Within PET-MAD-S 1.6 (machine-learned potential), InGa4P2Bi3 (space group R3m) is found to have a lowest optical phonon frequency at Γ (imaginary shown as negative) of 28.61 cm⁻¹.

Within PBE, In2AlN3 (space group P3m1) is found to have a lowest optical phonon frequency at Γ (imaginary shown as negative) of 48.96 cm⁻¹.

CdHgSTe (space group P3m1) (-1% biaxial strain in the (0001) plane) was studied in PBEsol, where its lowest optical phonon frequency at Γ (imaginary shown as negative) equals 19.95 cm⁻¹.

Within MACE-MPA-0 (machine-learned potential), HfFe2CaO6 (space group R32) is found to have a lowest optical phonon frequency at Γ (imaginary shown as negative) of -206.1 cm⁻¹.